r²SCAN run on ZrN (Fm-3m), Si on Zr's site at the coherent twin boundary through the cations on (111) (remark: not checked against measurements; the reference site may not be converged; a lower structure may be missing) finished: E_seg at the site nearest the fault plane, negative for binding = 0.487 eV, E_seg at the most stable site near the fault, negative for binding = -0.180 eV, change in fault energy per 1% of sites, estimated for a dilute random solid solution = -0.4 mJ/m²
RPBE on rescaled r2SCAN geometries (VASP) run on metallic silver (Fm-3m, cubic), Si solute atom at an Ag lattice site, coherent TB on (111), (remark: not checked against measurements) finished: E_seg at the site nearest the fault plane, negative for binding = -0.017 eV
r2SCAN (VASP) run on boron monophosphide (F-43m, cubic), Sn solute atom at an B lattice site, coherent TB on (111),, rotation twin, q = +1 (remark: not checked against measurements; uncertain by about 0.005 eV from the potential step across the fault) finished: dopant segregation energy at the site closest to the fault plane, taken from the side of the polar fault with the lower dopant energy, negative values meaning segregation is favored = -0.154 eV
r2SCAN+rVV10 on rescaled rev-vdW-DF2 geometries run on Hf substituting for one Al atom in the outermost atomic layer of Al-terminated NiAl(100) (remark: the same calculation in rev-vdW-DF2 missed its lab check on pure metals) finished: segregation energy E_seg with respect to the same type of site at a depth of 5.7 Å (negative if this site is favoured) = -0.83 eV
r²SCAN run on platinum (Fm-3m, cubic), arsenic on the platinum sublattice at the γus configuration for (111) slip by 1/6[11-2] (remark: not checked against measurements) finished: E_seg at the site nearest the fault plane, negative for binding = -0.215 eV, change in fault energy per 1% of sites, estimated for a dilute random solid solution = -16.1 mJ/m²
BEEF-vdW on rescaled rev-vdW-DF2 geometries run on Ta substituting for one Co atom at a depth of 1.9 Å in Co/Si-terminated CoSi2(110), off-site relaxation of Ta (remark: the same calculation in rev-vdW-DF2 missed its lab check on pure metals; metastable, as the impurity lies lower away from the site; reference state: metastable, as the impurity lies lower away from the site) finished: segregation energy E_seg with respect to the same type of site at a depth of 3.8 Å (negative if this site is favoured) = -0.48 eV
HSE06 on r2SCAN geometries run on C (Fd-3m), O on C's site at the coherent twin boundary on (111), charge 0 (remark: not checked against measurements) finished: E_seg at the site nearest the fault plane, negative for binding = -0.073 eV, E_seg at the most stable site near the fault, negative for binding = -0.230 eV
BEEF-vdW on rescaled rev-vdW-DF2 geometries run on substitutional Pd at a top-layer Ni site of the Ni-terminated δ-Ni2Si(100) surface, axes chosen so that b < a < c (remark: the same calculation in rev-vdW-DF2 missed its lab check on pure metals) finished: segregation energy E_seg with respect to the same type of site at a depth of 4.4 Å (negative if this site is favoured) = -0.55 eV
RPBE on r2SCAN geometries run on zirconium (P63/mmc, hexagonal), Co solute atom at an Zr lattice site near the I2 SF on (0001) (remark: not checked against measurements; a lower structure may be missing) finished: E_seg at the site nearest the fault plane, negative for binding = 0.066 eV, E_seg at the most stable site near the fault, negative for binding = -0.130 eV
r²SCAN run on elemental silicon (Fd-3m, cubic), V solute atom at an Si lattice site, coherent TB on (111),, q = +1 (remark: not checked against measurements; the charge may not stay on the guest; the cell has no gap, so the charge may not stay on the guest) finished: E_seg at the site nearest the fault plane, negative for binding = 0.020 eV, E_seg at the most stable site near the fault, negative for binding = -0.014 eV
rev-vdW-DF2 run on Hf substituting for one Sc atom in the outermost atomic layer of Sc-terminated ScSi(010), cell axes ordered c < a < b (remark: this method missed its lab check on pure metals; run without spin, though it may be magnetic; reference state: run without spin, though it may be magnetic) finished: segregation energy E_seg with respect to the same type of site at a depth of 4.8 Å (negative if this site is favoured) = 0.73 eV
r²SCAN run on Ta (Im-3m), Zn on Ta's site at the coherent twin boundary on (112), after sliding sideways from the ideal structure (remark: not checked against measurements; the reference site may not be converged) finished: E_seg at the site nearest the fault plane, negative for binding = -0.059 eV
r²SCAN run on columbium (Im-3m, cubic), platinum on the niobium sublattice at the γus configuration for (110) slip by 1/2[1-11] (remark: not checked against measurements) finished: E_seg at the site nearest the fault plane, negative for binding = 0.276 eV, E_seg at the most stable site near the fault, negative for binding = 0.049 eV, change in fault energy per 1% of sites, estimated for a dilute random solid solution = 21.8 mJ/m²
HSE06 on r2SCAN geometries (VASP) run on carborundum (P63mc, hexagonal), Li interstitial at a 3SSF(5,3) on (0001), 4H polytype, Zhdanov symbol read towards the Si-terminated face, charge state q = +1 (remark: not checked against measurements; uncertain by about 0.01 eV from the potential step across the fault) finished: guest–fault segregation energy from the favourable side of the polar fault, lowest site near its centre, negative if bound = 0.063 eV
PBEsol on r2SCAN geometries run on hafnium metal (P63/mmc, hexagonal), Ge solute atom at an Hf lattice site near the I2 SF on (0001) (remark: not checked against measurements) finished: E_seg at the site nearest the fault plane, negative for binding = -0.384 eV
PBEsol on r2SCAN geometries run on scandium trialuminide (Pm-3m, cubic), iron on the scandium sublattice at an SISF on (111), 1/3[-1-12] translation across the fault plane (remark: not checked against measurements; the reference site may not be converged) finished: E_seg at the site nearest the fault plane, negative for binding = -0.331 eV, segregation energy to the near-fault site favored by r2SCAN, though not by this method, with negative values indicating binding = -0.298 eV
RPBE on r2SCAN geometries run on osmium (P63/mmc, hexagonal), V solute atom at an Os lattice site near the I2 SF on (0001) (remark: not checked against measurements) finished: E_seg at the site nearest the fault plane, negative for binding = -0.044 eV
PBEsol on r2SCAN geometries run on Rh (Fm-3m), P on Rh's site at the coherent twin boundary on (111) (remark: not checked against measurements) finished: segregation energy to the near-fault site favored by r2SCAN, though not by this method, with negative values indicating binding = -0.060 eV
RPBE on rescaled r2SCAN geometries (VASP) run on aluminium (Fm-3m, cubic), He interstitial at the (111) CTB (remark: not checked against measurements) finished: segregation energy at the lowest-energy site in the fault (negative = bound) = -0.210 eV
RPBE on rescaled rev-vdW-DF2 geometries run on Ta on one top-plane N site of the N-terminated ε-TaN(10-11) surface, off-site relaxation of Ta (remark: the same calculation in rev-vdW-DF2 missed its lab check on pure metals; reference state: metastable, as a structure with a displaced host atom lies over 1 eV lower) finished: segregation energy E_seg with respect to the same type of site at a depth of 4.8 Å (negative if this site is favoured) = -5.90 eV
rev-vdW-DF2 run on Pd incorporated at one Si lattice site in the surface plane of CoSi(100) with mixed Co–Si termination (remark: this method missed its lab check on pure metals) finished: segregation energy E_seg with respect to the same type of site at a depth of 4.4 Å (negative if this site is favoured) = -0.63 eV
rev-vdW-DF2 run on TiN(100) surface with one Ti atom 0.2 Å below it replaced by Si (remark: this method missed its lab check on pure metals; reference state: run without spin, though it may be magnetic) finished: segregation energy E_seg with respect to the same type of site at a depth of 4.2 Å (negative if this site is favoured) = -0.29 eV
RPBE on rescaled rev-vdW-DF2 geometries run on Co-doped Ru(10-10) (one substitutional dopant, site 3.0 Å below the surface) (remark: the same calculation in rev-vdW-DF2 missed its lab check on pure metals; its moment differs between functionals, so its structure may too; a lower magnetic state may have been missed; reference state: its moment differs between functionals, so its structure may too; reference state: a lower magnetic state may have been missed) finished: segregation energy E_seg with respect to the same type of site at a depth of 4.6 Å (negative if this site is favoured) = 0.08 eV
r²SCAN run on indium mononitride (P63mc, hexagonal), scandium on the indium site at the (10-10) inversion domain boundary (IDB*), q = 0 (remark: not checked against measurements) finished: E_seg at the site nearest the fault plane, negative for binding = -0.047 eV, E_seg at the most stable site near the fault, negative for binding = -0.056 eV